First-principles data

wilkmanite (Ni3Se4), (001) face, film 15.8 angstroms in thickness | BLYP | density of states within about 0.2 eV of the Fermi energy 0.684 states/eV per atom
MoSi3C4 (P3m1, trigonal), (11-20) face, film 4.7 angstroms in thickness | WC | density of states within about 0.2 eV of the Fermi energy 0.305 states/eV per atom
HfZrSe2Te2 (C2/m, monoclinic), nanosheet, 1L | PBE+D3(BJ) (remark: doubtful) | density of states within about 0.2 eV of the Fermi energy 0.185 states/eV per atom
Hf2Ti2CN3 (R-3m, rhombohedral) | optB88-vdW | density of states within about 0.2 eV of the Fermi energy 0.346 states/eV per atom
Pd2AgSn2 (P3m1), (11-20) surface, 6.7 Å film | GGA-PBE (remark: doubtful) | density of states within about 0.2 eV of the Fermi energy 0.387 states/eV per atom
TiNbRu2 (Fm-3m, cubic), (110) face, film 8.7 angstroms in thickness | LDA | density of states within about 0.2 eV of the Fermi energy 0.728 states/eV per atom
NiAl (Pmmn, orthorhombic), (001) face, film 20.4 angstroms in thickness | r²SCAN | density of states within about 0.2 eV of the Fermi energy 0.544 states/eV per atom
η-AuSn4 (Ccce, orthorhombic), (001) face, film 9.8 angstroms in thickness | r²SCAN | density of states within about 0.2 eV of the Fermi energy 0.428 states/eV per atom
PtNiSi2, (010)-oriented film, approximately 12 Å thick, indexed in the ordered unit cell, with Pd on the outermost Pt sites | r²SCAN | density of states within about 0.2 eV of the Fermi energy 0.430 states/eV per atom
Mg2Ag, (001) film, about 10 Å thick, with Zn for the outermost Mg | optB88-vdW (remark: doubtful) | density of states within about 0.2 eV of the Fermi energy 0.315 states/eV per atom
dhcp Al, (0001) face, film 4.7 angstroms in thickness | PBEsol+D3(BJ) (remark: doubtful) | density of states within about 0.2 eV of the Fermi energy 0.471 states/eV per atom
NiAs-type MoN (P6_3/mmc, hexagonal), (10-10) face, film 10.0 angstroms in thickness | GGA-PBE | density of states within about 0.2 eV of the Fermi energy 0.752 states/eV per atom
NbWMo (Fmm2, orthorhombic), (010) face, film 11.3 angstroms in thickness | GGA-PBEsol | density of states within about 0.2 eV of the Fermi energy 0.811 states/eV per atom
WCSe (Pmn2_1, orthorhombic) | PBE+D3(BJ) | density of states within about 0.2 eV of the Fermi energy 0.343 states/eV per atom
hcp Co, (10-10) face, film 8.6 angstroms in thickness | GGA-PBE | density of states within about 0.2 eV of the Fermi energy 0.981 states/eV per atom | spin polarization around the Fermi energy -69.76 % | maximum site-projected spin moment 1.796 μB
CuZr2 (C2/m, monoclinic) | GGA-PBEsol | density of states within about 0.2 eV of the Fermi energy 0.997 states/eV per atom
BaSrCuO3 (Imm2, orthorhombic), (010) face, film 4.0 angstroms in thickness | GGA-PBE | density of states within about 0.2 eV of the Fermi energy 0.739 states/eV per atom
cubic TaC, (110) face, film 11.0 angstroms in thickness | vdW-DF-C09 | density of states within about 0.2 eV of the Fermi energy 0.358 states/eV per atom
Sc2CO (R-3m), (10-10) surface, 4.6 Å film | GGA-PBEsol | density of states within about 0.2 eV of the Fermi energy 0.461 states/eV per atom
TiHfCN (R-3m), (11-20) surface, 4.7 Å film | GGA-PBEsol | density of states within about 0.2 eV of the Fermi energy 0.487 states/eV per atom
SrSnP (P4/nmm, tetragonal), (100) face, film 4.3 angstroms in thickness | GGA-PBEsol | density of states within about 0.2 eV of the Fermi energy 0.363 states/eV per atom
ZrGa3 (I4/mmm, tetragonal), (100) face, film 9.7 angstroms in thickness | r2SCAN+rVV10 | density of states within about 0.2 eV of the Fermi energy 0.545 states/eV per atom
TiTaC2 (R-3m), (11-20) surface, 6.2 Å film | GGA-PBE | density of states within about 0.2 eV of the Fermi energy 0.593 states/eV per atom
WMoSi4 (Cmmm, orthorhombic), (010) face, film 11.8 angstroms in thickness | LDA | density of states within about 0.2 eV of the Fermi energy 0.431 states/eV per atom